Simulation summary

* ZnCdHg2Te4 (P-42m, tetragonal): vdW-DF-C09 (remark: doubtful: it includes the strain energy of another functional's geometry) enthalpy of formation -0.15 eV/atom
* Cu2ZnSiTe4 (P1, triclinic): PET-OMAD-S (machine-learned potential) enthalpy of formation -0.12 eV/atom
* SNAS (Sr3Al3Si2NbO14): MS-B86bl enthalpy of formation -2.94 eV/atom
* ZrV3C4 (R-3m, rhombohedral): vdW-DF3-opt1 (remark: doubtful: it includes the strain energy of another functional's geometry) enthalpy of formation -0.58 eV/atom
* Ag5Ga4 (I4/mmm): PBEsol enthalpy of formation 0.02 eV/atom
* V5Mo4Rh (P4/mmm, tetragonal): PET-OMat-S (machine-learned potential) enthalpy of formation -0.16 eV/atom
* TiTa4Mo5 (P4/mmm, tetragonal): HSE06 (remark: doubtful: it includes the strain energy of another functional's geometry) enthalpy of formation -0.15 eV/atom
* Pt3TeSe5 (R3): LDA (remark: doubtful: it includes the strain energy of another functional's geometry) enthalpy of formation -0.40 eV/atom
* ZrTiAs2 (R3m): HSE06 (remark: doubtful: it includes the strain energy of another functional's geometry) enthalpy of formation -1.13 eV/atom
* WSi2C3 (I-4m2, tetragonal): r²SCAN enthalpy of formation 0.20 eV/atom
* ZrW2MoSe5S3 (Pm, monoclinic): rev-vdW-DF2 enthalpy of formation -0.82 eV/atom
* Co3PdNi (Cmcm): BEEF-vdW (remark: doubtful: it includes the strain energy of another functional's geometry) enthalpy of formation 0.07 eV/atom
* YCuS2 (Pnma, orthorhombic): SOGGA (remark: doubtful: it includes the strain energy of another functional's geometry) enthalpy of formation -1.38 eV/atom
* ZrSn2Te2Se4 (Cm, monoclinic): r2SCAN+D3(BJ) enthalpy of formation -0.64 eV/atom
* NiTa2S6 (C2/m), sheet, 1 layer: r2SCAN+rVV10 (remark: doubtful: it includes the strain energy of another functional's geometry) enthalpy of formation -0.99 eV/atom
* LaPtAuSi2 (P4/nmm, tetragonal): PBEsol enthalpy of formation -1.01 eV/atom
* Cu3Au5In (Imm2): LDA (remark: doubtful: it includes the strain energy of another functional's geometry) enthalpy of formation -0.04 eV/atom
* Zr6N5O (C2/m): BLYP (remark: doubtful: it includes the strain energy of another functional's geometry) enthalpy of formation -2.02 eV/atom
* NbNi2Zn3 (P4/mmm, tetragonal): LDA (remark: doubtful: it includes the strain energy of another functional's geometry) enthalpy of formation -0.21 eV/atom
* TiNb3CN3 (R3m, rhombohedral): PBEsol enthalpy of formation -1.27 eV/atom
* Zr5VRu4 (P4/mmm): r²SCAN (remark: not the ground state; doubtful) enthalpy of formation -0.54 eV/atom
* AcGaF6 (R-3m, rhombohedral): PBEsol enthalpy of formation -3.42 eV/atom
* Ca5Ir3S9O3 (P-62m, hexagonal): HSE06 (remark: doubtful) enthalpy of formation -1.16 eV/atom
* RbAlPH (P63mc): r²SCAN enthalpy of formation -0.60 eV/atom
* Pd5BiSe2 (I4/mmm, tetragonal): r2SCAN-L (remark: doubtful: it includes the strain energy of another functional's geometry) enthalpy of formation -0.24 eV/atom
* La3Al5SnO14 (P321, trigonal): MACE-MPA-0 (machine-learned potential) enthalpy of formation -3.19 eV/atom
* BaS3 (Aea2, orthorhombic): r²SCAN (remark: doubtful: two programs disagree under PBEsol) enthalpy of formation -1.27 eV/atom
* Cd4TeS2Se (Cm, monoclinic): HSE06 enthalpy of formation -0.68 eV/atom
* BaHfAs2O8 (P-3, trigonal): HSE06 enthalpy of formation -2.35 eV/atom
* HgP2 (P43212): LDA (remark: doubtful: it includes the strain energy of another functional's geometry) enthalpy of formation 0.02 eV/atom
* CoCuInSb (Pmn21): r²SCAN enthalpy of formation 0.13 eV/atom
* UVMoO6 (Cm, monoclinic): PBEsol enthalpy of formation -2.49 eV/atom